{"compound": "orthorhombic Al15Pt7Ti8", "space_group": "Imm2", "method": "r2SCAN", "volume [Å³/atom]": 15.4}
{"compound": "tetragonal Al4Cu8La", "space_group": "I4/mmm", "method": "r2SCAN", "volume [Å³/atom]": 14.5}
{"compound": "triclinic C16H20Gd2O20S2", "space_group": "P-1", "method": "r²SCAN+rVV10", "volume [Å³/atom]": 9.8}
{"compound": "Mg6MnS8", "space_group": "Fm-3m", "method": "r2SCAN", "volume [Å³/atom]": 18.3}